{"compound": "Si(111)–Si3N4 interface", "system": "N atom (bonded to 1 H at 1.01 Å and 2 Si at 1.70 to 1.75 Å; 4.6 Å into the amorphous Si3N4 from the interface) in a stack", "method": "DFT-HSE06", "remark": "one small model of the interface", "intrinsic-atomic-orbital (IAO) charge of N (ground state) [e]": -1.04}
{"compound": "H-covered 4H-SiC(0001)", "system": "reaction H* + H* → H2(g) (recombinative desorption) at two neighbouring top atoms (Si-H and Si-H), 0.98 nm² cell", "method": "ωB97M-V//r2SCAN+rVV10", "remark": "not checked against measurements", "reaction energy (to the separated products) [eV]": 3.65}
{"compound": "gaseous LuI3", "system": "name: lutetium triiodide", "method": "ωB97M-V//ωB97X-D3(BJ)", "Lu 6s share of the extra electron's orbital in the relaxed anion [%]": 41, "Lu 5d share of the extra electron's orbital in the relaxed anion [%]": 29, "I 5p share of the extra electron's orbital in the relaxed anion [%]": 6, "share of the extra electron's orbital in the relaxed anion that lies outside the free atoms' occupied shells [%]": 23, "root-mean-square radius of the extra electron's orbital in the relaxed anion [Å]": 2.1}
{"compound": "melt-quenched amorphous InGaZnO4 (quench rate 270 K/ps)", "system": "O atom (bonded to 1 In, 1 Ga and 2 Zn at 1.94 to 2.28 Å), defect-free quenched configuration #7", "method": "LAK on r2SCAN geometries", "remark": "such values missed their lab check; a learned potential made the glass", "quadrupole coupling C_Q of ¹⁷O [MHz]": 2.36}
{"compound": "gaseous TiI4", "system": "name: titanium tetraiodide", "method": "PBE0-D3(BJ)//ωB97X-D3(BJ)", "vertical ionization energy [eV]": 9.02}
{"compound": "WC-type TaN", "system": "Pt dopant on a Ta site", "method": "RPBE", "remark": "not checked against measurements", "relaxation volume [Å³]": 2.5, "slope of the formation energy with tensile biaxial strain in the (001) plane [meV/%]": -129, "slope of the formation energy with tensile strain under uniaxial stress along [100] [meV/%]": -46}
{"compound": "Cu", "space_group": "Fm-3m", "system": "freestanding 1.86 nm thick membrane with (111) surface orientation, made, 9 layers of atoms, upper face decorated with ordered hydrogen adatoms at an areal density of 9 nm⁻²", "method": "DFT-r2SCAN", "relaxed interlayer spacing (layers 1 and 2 from the top) [Å]": 2.090, "relaxed interlayer spacing (layers 2 and 3 from the top) [Å]": 2.066, "relaxed interlayer spacing (layers 3 and 4 from the top) [Å]": 2.069}
{"compound": "adsorbate-free Rh (111) facet", "system": "O atom (bonded to C; one of 2 alike) of intact adsorbed CoCp(CO)2, adsorbed at an areal density of 1.01/nm²", "method": "r2SCAN on r2SCAN+rVV10 geometries", "remark": "at best metastable, as a reacted form is lower", "Bader charge of O (ground state) [e]": -1.16, "Bader charge of O (with the core hole, counting its charge) [e]": -0.75, "adsorbate's gain of Bader electrons with the core hole (which overstates the charge transfer)": 0.87}